Simulation summary

We ran r²SCAN on triclinic GaB4As3PSb in P1 (-2.4% axial strain along [100] at fixed cross-section) and found that its lowest optical phonon frequency at Γ (imaginary shown as negative) is 151.8 cm-1, its average high-frequency dielectric constant is 10.45 and its n_avg (long-wavelength limit, mean over directions) is 3.232.
We ran r²SCAN on Al2BiSbO8 in Immm and found that its ΔEf is -2.1 eV per atom.